[r2SCAN+SOC] TaNb2WMo4 (P2/m): average DOS within approximately ±0.4 eV of the Fermi level = 0.550 states/eV per atom
[DFT-PBEsol] rock-salt ScN, neutral N vacancy defect, 32-atom simulation cell: average DOS within approximately ±0.4 eV of the Fermi level = 0.149 states/eV per atom
[DFT (r2SCAN)] Hf1 Mg1 Zn2 (Fm3̄m), substitutional In impurity at the Zn site, 1 of 16 replaced: average DOS within approximately ±0.4 eV of the Fermi level = 0.347 states/eV per atom
[hybrid DFT (HSE06)] Mg1 P1 Sr3 (Pm3̄m): average DOS within approximately ±0.4 eV of the Fermi level = 0.689 states/eV per atom
[TPSS] Cr5 Mg1 Se5 Te3 (Cm) (remark: doubtful: the average over energy may be far from the value at the Fermi level itself, and can even change the other way): average DOS within approximately ±0.4 eV of the Fermi level = 0.203 states/eV per atom
[DFT (r2SCAN)] ScAl3Ge2Se2 (I4/mmm): average DOS within approximately ±0.4 eV of the Fermi level = 0.280 states/eV per atom, G_VRH = 37.07 GPa, Young's modulus E in the Hill approximation = 95.42 GPa, excess enthalpy over a mechanical mixture of P4/mmm Sc₂GeSe and P4/mmm Al₂GeSe = 86.76 meV atom⁻¹, VRH Poisson's ratio = 0.287, speed of sound (longitudinal, polycrystalline) = 5.239 km/s
[r2SCAN+SOC] PtAl2In2Ga (P-4m2): average DOS within approximately ±0.4 eV of the Fermi level = 0.274 states/eV per atom, excess enthalpy over a mechanical mixture of P4/mmm PtAl₄Ga and P4/mmm PtIn₄Ga = 73.25 meV atom⁻¹
[HISS] Pd16Al15Ir (R3): average DOS within approximately ±0.4 eV of the Fermi level = 0.301 states/eV per atom